DFT results

Formula  Space group  Theory  Calculated VBM–CBM gap [eV]
orthorhombic HgScSBr  Pmmn  HSE06 hybrid DFT  0.0
LiMnP  P4/nmm  HSE06 hybrid DFT  1.4
trigonal LiSn(CN2)N  P3m1  HSE06 hybrid DFT  0.9
LiSbS2  Cmc21  r2SCAN+rVV10  1.4
orthorhombic yttrium copper magnesium sulfide (YCuMgS3)  Cmcm  HSE06 hybrid DFT  2.1
trigonal lanthanum titanium tantalum oxide (LaTiTaO6)  P321  DD-r2SCANH with spin-orbit coupling  5.2
ZrTiAl6  Fm-3m  r2SCAN meta-GGA  0.0
monoclinic WPoOCl6  C2  HSE06 hybrid DFT  0.6